Within r²SCAN, NaLuW2O8 (space group Cmm2) (no spin) is found to have a mass density of 7.79 g/cc and a cohesive energy per atom of 6.28 eV/atom.
ZnMgTb (space group P$\bar{6}$2m) was studied in GGA-PBE, where its mass density equals 5.98 g/cc, its signed distance to the hull of all other phases (positive above) equals -15 meV atom⁻¹ and its DOS at E$_F$ equals 0.88 per eV per atom.
Within r²SCAN, Ag$_2$La$_2$Ca (space group P4/mbm) is found to have a mass density of 5.85 g/cc, a cohesive energy per atom of 3.35 eV/atom and a DOS at E$_F$ of 1.327 per eV per atom.
Within r²SCAN, AlCe$_2$Si$_3$ (space group Imm2) is found to have a mass density of 5.07 g/cc, a signed distance to the hull of all other phases (positive above) of 7 meV atom⁻¹, a cohesive energy per atom of 4.94 eV/atom and a DOS at E$_F$ of 0.56 per eV per atom.
Within r²SCAN, CsGaTe2 (space group I-42d) is found to have a mass density of 4.74 g/cc, a signed distance to the hull of all other phases (positive above) of 61 meV atom⁻¹ and a cohesive energy per atom of 2.86 eV/atom.
When VSbO4 (P42/mnm) is measured, the density is 5980 kg/m³. Within r2SCAN+rVV10, VSbO$_4$ (space group I4$_1$md) is found to have a mass density of 6.00 g/cc, a signed distance to the hull of all other phases (positive above) of -5 meV atom⁻¹ and a cohesive energy per atom of 5.33 eV/atom.
VRbO$_2$ (space group I$\bar{4}$2d) was studied in r2SCAN+U, where its mass density equals 4.11 g/cc.
Cu2SeS3 (space group R-3) was studied in r2SCAN+rVV10, where its mass density equals 5.00 g/cc, its signed distance to the hull of all other phases (positive above) equals 25 meV atom⁻¹, its cohesive energy per atom equals 3.54 eV/atom and its DOS at E$_F$ equals 0.50 per eV per atom.
VLaON$_2$ (space group Pma2) was studied in r2SCAN+D4, where its mass density equals 6.36 g/cc and its signed distance to the hull of all other phases (positive above) equals 29 meV atom⁻¹.
Sr$_{12}$O$_{26}$ (space group P$\bar{1}$) was studied in r²SCAN, where its mass density equals 4.38 g/cc.
KPd4P2 (space group Cmmm) was studied in r2SCAN+rVV10, where its mass density equals 6.73 g/cc, its signed distance to the hull of all other phases (positive above) equals 61 meV atom⁻¹, its cohesive energy per atom equals 4.16 eV/atom and its DOS at E$_F$ equals 0.60 per eV per atom.
Within r2SCAN+rVV10, Be$_{11}$CAs$_6$ (space group R3) is found to have a mass density of 3.94 g/cc and a cohesive energy per atom of 3.94 eV/atom.
ReW (space group Pm$\bar{3}$m) was studied in GGA-PBE, where its mass density equals 19.72 g/cc, its signed distance to the hull of all other phases (positive above) equals 95 meV atom⁻¹, its cohesive energy per atom equals 8.02 eV/atom and its DOS at E$_F$ equals 0.88 per eV per atom.
Within r²SCAN, TaZrScB$_6$ (space group P$\bar{6}$m2) is found to have a mass density of 7.28 g/cc, a signed distance to the hull of all other phases (positive above) of -83 meV atom⁻¹, a cohesive energy per atom of 7.07 eV/atom and a DOS at E$_F$ of 0.09 per eV per atom.
MgTlLiTe$_2$ (space group Pmm2) was studied in r²SCAN, where its mass density equals 5.32 g/cc and its cohesive energy per atom equals 2.84 eV/atom.
Within GGA-PBE, IrLaCsO$_6$ (space group P312) is found to have a mass density of 4.81 g/cc, a signed distance to the hull of all other phases (positive above) of 56 meV atom⁻¹ and a cohesive energy per atom of 4.93 eV/atom.
Si2As4O9F2 (space group C2) was studied in GGA-PBE, where its mass density equals 2.86 g/cc and its cohesive energy per atom equals 4.91 eV/atom.
Within r²SCAN, Ta$_4$HfC$_5$ (space group R$\bar{3}$m) is found to have a mass density of 14.08 g/cc, a signed distance to the hull of all other phases (positive above) of 22 meV atom⁻¹, a cohesive energy per atom of 8.39 eV/atom and a DOS at E$_F$ of 0.13 per eV per atom.
Within r²SCAN, Ta$_2$Hf$_3$CP$_3$ (space group P6$_3$/mcm) is found to have a mass density of 12.39 g/cc, a signed distance to the hull of all other phases (positive above) of 201 meV atom⁻¹, a cohesive energy per atom of 6.85 eV/atom and a DOS at E$_F$ of 0.39 per eV per atom.
CaRhSi (space group P4/nmm) (no spin) was studied in r²SCAN, where its mass density equals 4.85 g/cc, its cohesive energy per atom equals 4.96 eV/atom and its DOS at E$_F$ equals 0.45 per eV per atom.
monoclinic TbMoO4Cl (space group C2/m, monoclinic) was studied in r²SCAN, where its mass density equals 4.83 g/cc and its signed distance to the hull of all other phases (positive above) equals -37 meV atom⁻¹.
Lu$_2$EuO$_4$ (space group Cmcm) was studied in r²SCAN, where its mass density equals 9.66 g/cc, its signed distance to the hull of all other phases (positive above) equals 27 meV atom⁻¹, its cohesive energy per atom equals 6.77 eV/atom and its DOS at E$_F$ equals 0.14 per eV per atom.
NbNaO$_2$ (space group P$\bar{6}$m2) was studied in r²SCAN, where its mass density equals 5.60 g/cc, its signed distance to the hull of all other phases (positive above) equals 14 meV atom⁻¹ and its cohesive energy per atom equals 5.75 eV/atom.
HfCr$_3$MgN$_5$ (space group P2$_1$/m) was studied in r²SCAN, where its mass density equals 7.34 g/cc, its signed distance to the hull of all other phases (positive above) equals 23 meV atom⁻¹ and its cohesive energy per atom equals 5.41 eV/atom.